MgMo2O4 (Fd-3m) by G₀W₀@HSE06 -> least direct gap within one spin by G0W0 from HSE06 3.13 eV, splitting of the conduction edge between the spins by G0W0 from HSE06 0.00 eV, band gap by G0W0 from HSE06 3.13 eV, splitting of the valence edge between the spins by G0W0 from HSE06 0.00 eV
Ca2VO3 (P-3m1) by G₀W₀@HSE06 -> least direct gap within one spin by G0W0 from HSE06 3.96 eV, splitting of the conduction edge between the spins by G0W0 from HSE06 0.00 eV, band gap by G0W0 from HSE06 3.93 eV, splitting of the valence edge between the spins by G0W0 from HSE06 0.00 eV
Ba2CuF6 (Cmce) by G₀W₀@HSE06 -> least direct gap within one spin by G0W0 from HSE06 6.83 eV, splitting of the conduction edge between the spins by G0W0 from HSE06 1.69 eV, band gap by G0W0 from HSE06 6.83 eV, splitting of the valence edge between the spins by G0W0 from HSE06 0.28 eV
trigonal K3V3O8 (P-3m1) by G₀W₀@HSE06 -> least direct gap within one spin by G0W0 from HSE06 3.39 eV, splitting of the conduction edge between the spins by G0W0 from HSE06 0.00 eV, band gap by G0W0 from HSE06 3.38 eV, splitting of the valence edge between the spins by G0W0 from HSE06 0.00 eV